## ruthenium (0001) surface with an ordered (2×2) oxygen adlayer in hcp hollows at 1/4 monolayer coverage, reaction Hf(MeCp)2Me(OMe) → Hf(MeCp)2Me* + OMe* (Hf(MeCp)2Me(OMe) = methoxo(methyl)bis(methylcyclopentadienyl)hafnium), surface cell area 1.01 nm², p = 10 Pa
transition-state theory on r²SCAN+rVV10 results
remark: this method missed its lab check on sticking probabilities; a lower path may exist; crowded by its periodic images; the product can fall back, so it assumes a further step that takes 1 s; with estimated vibrations
log10 of the net rate per site in s⁻¹, ignoring competing reactions (150 °C): 4.0
log10 of the net rate per site in s⁻¹, ignoring competing reactions (250 °C): 3.8
log10 of the net rate per site in s⁻¹, ignoring competing reactions (350 °C): 1.6
log10 of the net rate per site in s⁻¹, ignoring competing reactions (450 °C): -0.8

## dried amorphous SiO2 surface exposing strained Si sites (free OH density 1.4 nm⁻²), reaction [C4H9S]* + Ru(tmm)(CO)3 → [C4H9S]Ru(tmm)(CO)2* + CO (Ru(tmm)(CO)3 = tricarbonyl(trimethylenemethane)ruthenium) at a full inhibitor layer of butanethiol (bound by BuSH → C4H9S* + H*; 0.7 per nm²), surface cell area 1.45 nm², p = 10 Pa
transition-state theory on ωB97M-V//r²SCAN+rVV10 results
remark: not checked against measurements; an unconfirmed saddle; one patch of a glass that a learned potential made; the slab has a lower form; with estimated vibrations
log10 of the net rate per site in s⁻¹, ignoring competing reactions (150 °C): -13.3
log10 of the net rate per site in s⁻¹, ignoring competing reactions (250 °C): -11.0
log10 of the net rate per site in s⁻¹, ignoring competing reactions (350 °C): -9.4

## a-HfO2 with an OH site density of 6.7 sites/nm², reaction Hf(NMe2)4 → HfC8H24N4(H)* (in which the surface's O-H bond parts, with what it took from the surface in brackets; Hf(NMe2)4 = tetrakis(dimethylamido)hafnium) at a full inhibitor layer of (dimethylamino)dimethyl(3,3,3-trifluoropropyl)silane (bound by SiMe2(C2H4CF3)(NMe2) + H* → SiC5H10F3* + C2H7N; 1.7 per nm²), surface cell area 1.19 nm², p = 10 Pa
transition-state theory on HSE06-D3(BJ)//r²SCAN+rVV10 results
remark: not checked against measurements; a product has no bond to the surface, and might desorb; one patch of a glass that a learned potential made; the product can fall back, so it assumes a further step that takes 1 s; with estimated vibrations
log10 of the net rate per site in s⁻¹, ignoring competing reactions (150 °C): -20.0
log10 of the net rate per site in s⁻¹, ignoring competing reactions (250 °C): -20.2
log10 of the net rate per site in s⁻¹, ignoring competing reactions (350 °C): -20.3

## clean Cu(111), reaction C5H7N2* + H2O → IMe + OH* at a full inhibitor layer of 1,3-dimethylimidazol-2-ylidene (bound by IMe → C5H7N2* + ½ H2; 3.4 per nm²), surface cell area 1.48 nm², p = 10 Pa
transition-state theory on optB88-vdW//r²SCAN+rVV10 results
remark: r2SCAN+rVV10 missed its lab check on layers' densities and losses; the loss may only thin the layer
log10 of the net rate per site in s⁻¹, ignoring competing reactions (150 °C): -4.1
log10 of the net rate per site in s⁻¹, ignoring competing reactions (250 °C): -3.2
log10 of the net rate per site in s⁻¹, ignoring competing reactions (350 °C): -2.6
log10 of the net rate per site in s⁻¹, ignoring competing reactions (450 °C): -2.1

## TiN(100) (clean surface), reaction MoO2Cl2 → MoO2Cl2* (between the inhibitors) at a full inhibitor layer of isopropanol (bound by iPrOH → C3H7O* + ½ H2; 5.0 per nm²), less one molecule per cell,, surface cell area 1.78 nm², p = 10 Pa
transition-state theory on optB88-vdW//r²SCAN+rVV10 results
remark: not checked against measurements; a lower path may exist; from a constrained structure, not a true saddle; the top may be a constrained point on the way into the layer; with estimated vibrations
log10 of the net rate per site in s⁻¹, ignoring competing reactions (250 °C): 4.2
log10 of the net rate per site in s⁻¹, ignoring competing reactions (400 °C): 4.1
log10 of the net rate per site in s⁻¹, ignoring competing reactions (550 °C): 4.0

## NH2/H-terminated Si(100)-(2×1) (one of each per dimer, all NH2 on the same side of the dimer row), reaction N-H* + Hf(MeCp)2Me(OMe) → N-Hf(MeCp)2Me* + MeOH (Hf(MeCp)2Me(OMe) = methoxo(methyl)bis(methylcyclopentadienyl)hafnium), surface cell area 1.18 nm², p = 10 Pa
transition-state theory on rev-vdW-DF2//r²SCAN+rVV10 results
remark: this method missed its lab check on sticking probabilities; a lower path may exist; crowded by its periodic images; with estimated vibrations
log10 of the net rate per site in s⁻¹, ignoring competing reactions (150 °C): -8.8
log10 of the net rate per site in s⁻¹, ignoring competing reactions (250 °C): -7.9
log10 of the net rate per site in s⁻¹, ignoring competing reactions (350 °C): -7.3
log10 of the net rate per site in s⁻¹, ignoring competing reactions (450 °C): -6.8

## non-crystalline Al2O3 with an areal fluorine density of 7.2 atoms nm⁻², reaction MoCl5 → MoCl4* + Cl*, surface cell area 1.11 nm², p = 10 Pa
transition-state theory on r²SCAN+rVV10 results
remark: this method missed its lab check on sticking probabilities; includes a rearrangement of the surface; one patch of a glass that a learned potential made; the adsorbed molecule has a nearly broken bond; the product can fall back, so it assumes a further step that takes 1 s; the saddle may be that of another motion; the slab has a lower form; with estimated vibrations
log10 of the net rate per site in s⁻¹, ignoring competing reactions (150 °C): -5.3
log10 of the net rate per site in s⁻¹, ignoring competing reactions (250 °C): -4.5
log10 of the net rate per site in s⁻¹, ignoring competing reactions (350 °C): -5.5
log10 of the net rate per site in s⁻¹, ignoring competing reactions (450 °C): -6.7

## clean W(110), reaction Mo(cht)(CO)3 → Mo(cht)(CO)2* + CO* (Mo(cht)(CO)3 = tricarbonyl(cycloheptatriene)molybdenum) at a full inhibitor layer of butanal (bound by butanal → C4H7O* + ½ H2; 4.0 per nm²), surface cell area 1.48 nm², p = 10 Pa
transition-state theory on rev-vdW-DF2//r²SCAN+rVV10 results
remark: not checked against measurements; from a constrained structure, not a true saddle; the inhibitors move aside, over an unknown barrier; the product can fall back, so it assumes a further step that takes 1 s; with estimated vibrations
log10 of the net rate per site in s⁻¹, ignoring competing reactions (150 °C): -21.0
log10 of the net rate per site in s⁻¹, ignoring competing reactions (250 °C): -17.9
log10 of the net rate per site in s⁻¹, ignoring competing reactions (350 °C): -16.7

## clean Rh(111), reaction MoCl5 → MoCl4* + Cl* at a full inhibitor layer of aniline (bound by aniline → C6H6N* + ½ H2; 3.0 per nm²), less one molecule per cell,, surface cell area 0.99 nm², p = 10 Pa
transition-state theory on optB88-vdW//r²SCAN+rVV10 results
remark: not checked against measurements; its electronic state is in doubt; other bonds change too; r2SCAN+rVV10's magnetism here may be an artefact; the inhibitors move aside, over an unknown barrier; the product can fall back, so it assumes a further step that takes 1 s; with estimated vibrations
log10 of the net rate per site in s⁻¹, ignoring competing reactions (250 °C): 4.0
log10 of the net rate per site in s⁻¹, ignoring competing reactions (400 °C): 3.5
log10 of the net rate per site in s⁻¹, ignoring competing reactions (550 °C): 3.0

## hydroxylated ZrO2(-111) in the monoclinic phase, with 4.5 bridging OH/nm², reaction C2H5O* + H2 → EtOH + H* at a full inhibitor layer of ethanol (bound by EtOH + OH* → C2H5O* + H2O; 4.5 per nm²), surface cell area 1.33 nm², p = 10 Pa
transition-state theory on optB88-vdW//r²SCAN+rVV10 results
remark: r2SCAN+rVV10 missed its lab check on layers' densities and losses
log10 of the net rate per site in s⁻¹, ignoring competing reactions (150 °C): -18.3
log10 of the net rate per site in s⁻¹, ignoring competing reactions (250 °C): -13.5
log10 of the net rate per site in s⁻¹, ignoring competing reactions (350 °C): -10.2
log10 of the net rate per site in s⁻¹, ignoring competing reactions (450 °C): -7.9

## clean Mo(110), reaction [C3H4F3S]* + MoCl5 → Cl* + [C3H4F3S]MoCl4 at a full inhibitor layer of CF3C2H4SH (bound by CF3C2H4SH → C3H4SF3* + ½ H2; 5.9 per nm²), surface cell area 1.54 nm², p = 10 Pa
transition-state theory on r²SCAN+rVV10 results
remark: not checked against measurements; a structure isn't fully relaxed; from a constrained structure, not a true saddle; the final products' energy is unknown; the top may be a constrained point on the way into the layer; with estimated vibrations
log10 of the net rate per site in s⁻¹, ignoring competing reactions (250 °C): -40.4
log10 of the net rate per site in s⁻¹, ignoring competing reactions (400 °C): -31.6
log10 of the net rate per site in s⁻¹, ignoring competing reactions (550 °C): -25.9

## OH-passivated 4H-SiC(0001) (one Si–OH bond per topmost Si), reaction Ru(dmbd)(CO)3 → Ru(dmbd)(CO)2* + CO (Ru(dmbd)(CO)3 = tricarbonyl(2,3-dimethylbutadiene)ruthenium), surface cell area 0.98 nm², p = 10 Pa
transition-state theory on optB88-vdW//r²SCAN+rVV10 results
remark: r2SCAN+rVV10 missed its lab check on sticking probabilities; from a constrained structure, not a true saddle; on the hexagonally stacked one of this polytype's two terraces; with estimated vibrations
log10 of the net rate per site in s⁻¹, ignoring competing reactions (150 °C): -18.3
log10 of the net rate per site in s⁻¹, ignoring competing reactions (250 °C): -15.4
log10 of the net rate per site in s⁻¹, ignoring competing reactions (350 °C): -13.4
log10 of the net rate per site in s⁻¹, ignoring competing reactions (450 °C): -11.9

## wurtzite-structure (B4) CoO(0001) with 5.7 bridging OH per nm², standing in for the native oxide of cobalt, reaction [C6H6N]* + Ru(tmm)(CO)3 → [C6H6N]Ru(tmm)(CO)2* + CO (Ru(tmm)(CO)3 = tricarbonyl(trimethylenemethane)ruthenium) at a full inhibitor layer of aniline (bound by aniline + OH* → C6H6N* + H2O; 3.6 per nm²), surface cell area 1.40 nm², p = 10 Pa
transition-state theory on r²SCAN+rVV10 results
remark: not checked against measurements; from a constrained structure, not a true saddle; the final products' energy is unknown; with estimated vibrations
log10 of the net rate per site in s⁻¹, ignoring competing reactions (150 °C): -44.6
log10 of the net rate per site in s⁻¹, ignoring competing reactions (250 °C): -36.2
log10 of the net rate per site in s⁻¹, ignoring competing reactions (350 °C): -30.5

## non-crystalline RuO2 skin on Ru(0001) carrying 3.8 OH groups per nm² (native oxide of ruthenium, modelled), reaction HfCl4 → HfCl3* + Cl* at a full inhibitor layer of 3-hexyne (bound by hexyne → C6H10*; 0.6 per nm²), surface cell area 1.57 nm², p = 10 Pa
transition-state theory on rev-vdW-DF2//r²SCAN+rVV10 results
remark: not checked against measurements; its electronic state is in doubt; one patch of a glass that a learned potential made; the product can fall back, so it assumes a further step that takes 1 s; with estimated vibrations
log10 of the net rate per site in s⁻¹, ignoring competing reactions (150 °C): -3.7
log10 of the net rate per site in s⁻¹, ignoring competing reactions (250 °C): -3.0
log10 of the net rate per site in s⁻¹, ignoring competing reactions (350 °C): -2.5